Computed values

Task: estimate the r2SCAN result for Sc3Fe8Al [P3m1].
Answer: total magnetic moment per atom 0.00 μB per atom

Q: What does r2SCAN give for Pm2Eu [I4/mmm] (remark: 4f moments left out)?
A: The total magnetic moment per atom is 2.41 μB per atom.

Task: estimate the r2SCAN result for Mg2Nb2O7 [C2/m].
Answer: total magnetic moment per atom 0.00 μB per atom

Task: estimate the r2SCAN result for ErRhPb [P-62m] (remark: 4f moments left out).
Answer: total magnetic moment per atom 0.00 μB per atom

Task: estimate the r2SCAN result for Fe2CoAl4 [C2/m].
Answer: total magnetic moment per atom 0.00 μB per atom

Task: estimate the HSE06 result for CuInTe2 [I-42d].
Answer: total magnetic moment per atom 0.00 μB per atom

Task: estimate the r2SCAN result for Ti8C3N4 [C2/m].
Answer: total magnetic moment per atom 0.00 μB per atom

Q: What does r2SCAN give for Mn2VGa [Fm-3m]?
A: The total magnetic moment per atom is 1.11 μB per atom.
In experiments on it, the saturation moment per atom is 0.415 μB (L2_1).

Task: estimate the r2SCAN+rVV10 result for sodium hexachlorohafnate [R-3].
Answer: total magnetic moment per atom 0.00 μB per atom

Q: What does r2SCAN0 give for Ca8Pt7GeF48 [R-3]?
A: The total magnetic moment per atom is 0.00 μB per atom.

Q: What does r2SCAN+rVV10 give for zircon-type hafnium orthosilicate?
A: The total magnetic moment per atom is 0.00 μB per atom.

Task: estimate the r2SCAN+rVV10 result for Ta3Te2 [I4/mmm].
Answer: total magnetic moment per atom 0.00 μB per atom